First-principles data

compound; space group; theory; remark; result; measured
ordered Rb0.5Na0.5O; Pnma; r²SCAN; -; calculated minimum direct band gap 2.94 eV; -
ZrAsH; P6_3/mmc; GGA-PBE; -; "mass density 6.58 g cm⁻³; decomposition energy (negative if stable) -44 meV per atom; atomization energy per atom 4.63 eV per atom; density of states at the Fermi level 0.01 per eV per atom"; -
cesium potassium scandium bromide (Cs2KScBr6); I4/m; r²SCAN+rVV10; -; ΔH_f -2.0 eV per atom; -
thorium vanadium oxide (ThV2O6); C2/m; r²SCAN; -; ΔH_f -3.1 eV per atom; -
Ba4P2O; I4/mmm; r²SCAN; -; ΔH_f -1.7 eV per atom; -
ordered Zr1.5Ti0.5S3; C2/m; r²SCAN; -; ΔH_f -1.8 eV per atom; -
AlBN2; Pna2_1; r²SCAN; -; "shear elastic modulus 192 GPa; E-modulus 468 GPa"; -
GdAg4Ge2; Cmmm; r²SCAN; -; calculated energy band gap 0.0 eV; -
GdRuBe4; P-6m2; r²SCAN; -; atomic volume 13 A^3/atom; -
Li-Cd-Pb compound Li2CdPb; R3m; r²SCAN; -; "mass density 6.80 g cm⁻³; decomposition energy (negative if stable) 41 meV per atom; atomization energy per atom 2.02 eV per atom; density of states at the Fermi level 0.29 per eV per atom"; -
KNi2TeO6; P312; GGA-PBE; -; "largest site-resolved magnetic moment 1.24 Bohr magnetons; saturation magnetization 0.23 T; magnitude of the spin polarisation P at the Fermi energy 100 %; energetic preference for ferromagnetism over the lowest-lying alternative ordering 0.0 meV per magnetic atom"; -
U-Os-Be compound UOs2Be2; I4/mmm; r²SCAN; -; "mass density 14.52 g cm⁻³; atomization energy per atom 6.01 eV per atom; density of states at the Fermi level 0.80 per eV per atom"; -
cubic CaMn7O12; -; r²SCAN+rVV10; -; "mass density 5.17 g cm⁻³; decomposition energy (negative if stable) -18 meV per atom; atomization energy per atom 5.31 eV per atom; density of states at the Fermi level 0.13 per eV per atom"; -
Lu4Bi3; I-43d; r²SCAN; -; "mass density 11.35 g cm⁻³; atomization energy per atom 4.14 eV per atom; density of states at the Fermi level 0.497 per eV per atom"; -
Y2CH2; P-3m1; r²SCAN; -; "shear elastic modulus 71 GPa; E-modulus 171 GPa"; -
scandium manganese gallium germanide (ScMn6Ga2Ge4); P6/mmm; r²SCAN; -; "mass density 7.14 g cm⁻³; decomposition energy (negative if stable) 57 meV per atom; atomization energy per atom 3.68 eV per atom; density of states at the Fermi level 0.45 per eV per atom"; -
VAsO4; I41md; r²SCAN; -; net spin moment 0.0 Bohr magnetons per atom; -
Na4Ni3MnO8; R-3m; PBE+U; -; atomic volume 11 A^3/atom; -
Li-Sr-Ga compound Li8Sr2Ga9; R3; r²SCAN; -; ΔH_f -0.4 eV per atom; -
Bi2InO4I; P4/mmm; r²SCAN; -; "mass density 8.36 g cm⁻³; decomposition energy (negative if stable) 39 meV per atom; atomization energy per atom 3.81 eV per atom"; -
Nb-Cu-Ga compound Nb2CuGa3; Cmcm; r²SCAN; -; net spin moment 0.0 Bohr magnetons per atom; -
CaNiCo3O8; R-3m; r²SCAN+U; the magnetic order is undecided; "largest site-resolved magnetic moment 1.60 Bohr magnetons; saturation magnetization 0.07 T; energetic preference for ferromagnetism over the lowest-lying alternative ordering -51 meV per magnetic atom"; -
lutetium oxide (Lu2O3); R-3c; r²SCAN; -; "mass density 9.72 g cm⁻³; atomization energy per atom 7.25 eV per atom"; Lu2O3 (bixbyite, Ia-3): density 9.426 g/cm³
lithium vanadium oxide (Li2V5O12); P1; r²SCAN+U; -; calculated energy band gap 0.8 eV; -